Computed values

Compound & Case & Functional & Remark & Result \\
\hline
gas-phase reaction SiMe2(OMe)2 + NH3 → SiMe2(NH2)(OMe) + MeOH & - & PBE0-D3(BJ) & not checked against measurements; the barrier from the reactants' complex may be much higher & single-step enthalpy of the transition state relative to separated reactants at 298 K 117.0 kJ/mol; activation entropy ΔS‡ at 298 K and 1 bar, elementary step, referenced to the isolated reactants -159 J/(mol K) \\
gas-phase reaction SiCl(CH3)3 + Si(OH)(OSiH3)3 → Si(CH3)3(OSi(OSiH3)3) + HCl & second reactant: a molecular model of a lone silanol; surface modeled: silica & PW6B95-D3(BJ)//ωB97X-D3(BJ) & not checked against measurements & H(TS) − H(separated reactants) at 298 K on the singlet (S = 0) surface 93.0 kJ/mol \\